Calculated properties

According to SevenNet-l3i5 (machine-learned potential), Ti2Ru2NiCuAl2 (P-4m2, tetragonal) has a Voigt–Reuss–Hill shear modulus of 27.73 GPa, a VRH-averaged elastic modulus E of 79.22 GPa, an elastic stiffness c11 of 234.4 GPa, an elastic stiffness c12 of 144.3 GPa, an elastic stiffness c13 of 173.6 GPa and an elastic stiffness c33 of 206.8 GPa.
According to PBEsol, Ba2ZrPbO6 (Fm-3m, cubic) (+0.5% uniaxial strain along [111]) has a static k value of 51.5.
At the HSE06 level, MgPt2In (I4/mmm, tetragonal) shows a density of states N(E) averaged over approximately EF ± 0.2 eV of 0.194 states/eV per atom, an avg. Fermi velocity vF of 12.56 10⁵ m/s, a Voigt–Reuss–Hill shear modulus of 64.65 GPa, a VRH-averaged elastic modulus E of 170.0 GPa, an elastic stiffness c11 of 215.2 GPa and an elastic stiffness c12 of 106.5 GPa.
According to BEEF-vdW, In4Sb3Bi (P-43m, cubic) (+4.5% biaxial strain in the (001) plane) (remark: without LO-TO splitting) has a highest Γ-point phonon frequency of 143 1/cm.
At the r2SCAN level, Na2PbS2 (P-3m1, trigonal) shows a density ρ of 4.326 g/cm³, a mean NN distance of 2.789 Å, an a-axis lattice constant of 4.443 Å, a c of 7.124 Å and an average Pb-site bond length (6 nearest neighbors) of 3.064 Å.
According to HSE06, BaAu2Sn (R-3m, rhombohedral) has a density of states N(E) averaged over approximately EF ± 0.2 eV of 0.297 states/eV per atom and an avg. Fermi velocity vF of 8.773 10⁵ m/s.
According to HSE06, La2Ag2O5 (C2/m) (at 8 GPa) has an average volume per atom of 14.2 A^3/atom.
According to HSE03, Mn2CoSn (F-43m, cubic) (+2.4% uniaxial strain along [111], other dimensions held) has a density of states N(E) averaged over approximately EF ± 0.2 eV of 0.646 states/eV per atom, a spin polarisation in the vicinity of the Fermi level of -61.55 %, a highest spin moment of any atom of 4.084 Bohr magnetons, an E_strain of 3.898 meV per atom and a uniaxial stress (+ tensile, − compressive) of 1.842 GPa.
At the HSE06 level, SnGe5 (P3m1, trigonal) (at 6 GPa) shows an average volume per atom of 23.0 A^3/atom.
According to PET-MAD-S 1.6 (machine-learned potential), Nb5Pt (C2/m, monoclinic) has a minimum optical phonon frequency ω_min at the Γ point (imaginary modes negative) of 91.18 1/cm.
At the PBEsol+U level, Y2PdZnO6 (R-3, rhombohedral) shows a calculated band-gap energy of 1.69 eV.
According to PBEsol, CuGa7 (Fm-3m, cubic) (on the lattice of AgGa7) has a density of states N(E) averaged over approximately EF ± 0.2 eV of 0.344 states/eV per atom.